{"compound": "BiF2O2Y", "space_group": "P-4m2, No. 115", "method": "r²SCAN", "bulk over shear modulus": 3.04, "longitudinal sound speed [km/s]": 5.11, "transverse sound speed [km/s]": 2.45, "mean sound speed [km/s]": 2.75, "Debye temperature [K]": 339, "minimum lattice thermal conductivity [W/(m K)]": 0.96}
{"compound": "Au5CuMg4", "space_group": "P4/mmm, No. 123", "method": "r²SCAN", "remark": "metallic, and in good metals electrons carry most of the heat", "bulk over shear modulus": 3.17, "longitudinal sound speed [km/s]": 3.57, "transverse sound speed [km/s]": 1.68, "mean sound speed [km/s]": 1.89, "Debye temperature [K]": 220, "minimum lattice thermal conductivity [W/(m K)]": 0.59}
{"compound": "NbRh3In2", "space_group": "P4/mmm", "method": "r²SCAN", "remark": "metallic, and in good metals electrons carry most of the heat", "bulk over shear modulus": 2.51, "longitudinal sound speed [km/s]": 5.16, "transverse sound speed [km/s]": 2.63, "mean sound speed [km/s]": 2.95, "Debye temperature [K]": 347, "minimum lattice thermal conductivity [W/(m K)]": 0.91}
{"compound": "Sc2Au3", "space_group": "I4/mmm", "method": "r²SCAN", "remark": "metallic, and in good metals electrons carry most of the heat", "bulk over shear modulus": 2.80, "longitudinal sound speed [km/s]": 3.88, "transverse sound speed [km/s]": 1.91, "mean sound speed [km/s]": 2.14, "Debye temperature [K]": 240, "minimum lattice thermal conductivity [W/(m K)]": 0.61}